First-principles data

Q: What does transition-state theory on RPBE//r2SCAN+rVV10 give for the reaction O-InCl2* + Sb(SiMe3)3 → O-InCl(Sb(SiMe3)2)* + SiMe3Cl (ligand swap with a co-reactant; following O-H* + InCl3 → O-InCl2* + HCl; the grafted In is bonded to one O and one OH of the surface) on α-cristobalite SiO2(101) with 4.9 Q3 silanols (single Si-OH) per nm² (1.63 nm² cell) (remark: not checked against measurements)?
A: The log10 k (s⁻¹) for barrier crossing from the adsorbed state, 100 °C is -7.0, the log10 k (s⁻¹) for barrier crossing from the adsorbed state, 200 °C is -2.9, the log10 k (s⁻¹) for barrier crossing from the adsorbed state, 300 °C is -0.2 and the log10 k (s⁻¹) for barrier crossing from the adsorbed state, 400 °C is 1.6.